DFT results

Task: estimate the HSE06 result for a vacancy on the N sublattice of c-BN (net charge +1 e) (remark: from a small supercell, whose images affect the defect strongly; a lower structure may have been missed; this charge state may not be the stable one).
Answer: distance of the 4 nearest-neighbour B atoms from the vacant lattice site 1.65 Å